Calculations on S on O's site in alpha-quartz SiO2 (P3221) (charge +1, C1 symmetry) with HSE06 at r²SCAN's lattice yield a mean distance from S to 2 Si neighbours (for the defect's S) of 2.176 Å.